{"compound": "wurtzite AlN with La on 8.33% of the cation sites, with the dopants confined to every second basal plane", "system": "stress-free, Al44La4N48 cell, single domain", "method": "hybrid DFT (HSE06)", "remark": "not checked against measurements", "elastic constant C11 [GPa]": 339, "elastic constant C12 [GPa]": 133, "elastic constant C13 [GPa]": 105, "elastic constant C33 [GPa]": 359, "elastic constant C44 [GPa]": 95}
{"compound": "polar o-phase of HfO2 (Pca2₁)", "system": "(111) film with ε_xx = ε_yy = +1% in the film plane, monodomain, index 1 for the long axis, index 3 for the polarization direction relative to fluorite", "method": "DFT (LDA)", "remark": "not checked against measurements", "elastic constant C11 [GPa]": 406, "elastic constant C22 [GPa]": 412, "elastic constant C33 [GPa]": 400, "elastic constant C23 [GPa]": 134, "elastic constant C13 [GPa]": 123, "elastic constant C12 [GPa]": 157}
{"compound": "wurtzite-type AlN with magnesium substituted on 12.5% and tungsten on 4.17% of the cation sites", "system": "cell and ions relaxed to zero stress, one Al40Mg6W2N48 SQS cell, single ferroelectric domain", "method": "hybrid DFT (HSE06)", "remark": "not checked against measurements", "elastic constant C11 [GPa]": 355, "elastic constant C12 [GPa]": 134, "elastic constant C13 [GPa]": 110, "elastic constant C33 [GPa]": 291, "elastic constant C44 [GPa]": 109}
{"compound": "wurtzite-type AlN with lithium substituted on 8.33% and tantalum on 8.33% of the cation sites", "system": "cell and ions relaxed to zero stress, one Al40Li4Ta4N48 SQS cell, single ferroelectric domain", "method": "r2SCAN+rVV10", "remark": "not checked against measurements", "elastic constant C11 [GPa]": 341, "elastic constant C12 [GPa]": 137, "elastic constant C13 [GPa]": 110, "elastic constant C33 [GPa]": 244, "elastic constant C44 [GPa]": 106}